[PET-MAD-S 1.6 (machine-learned potential)] Na2TlInBr4 (space group #10), 62% unlike-species pairs, P2/m ordering: relative energy vs. the P2/m ordering with 46% heteroatomic pairs = 42.30 meV/atom
[OFR2] Sr4As2ClBr (space group #65), 62% unlike-species pairs, P2/m ordering (remark: doubtful: it includes the strain energy of another functional's geometry): relative energy vs. the P2/m ordering with 46% heteroatomic pairs = 52.01 meV/atom
[HSE06] Gd4SnPTe2 (space group Imma), C2/m order with 46% unlike pairs (remark: doubtful: it includes the strain energy of another functional's geometry): relative energy vs. the P2/m ordering with 46% heteroatomic pairs = 0.319 meV/atom
[HSE06] Tl2YBiS4 (space group #2) (remark: doubtful: it includes the strain energy of another functional's geometry): relative energy vs. the P2/m ordering with 46% heteroatomic pairs = 197.5 meV/atom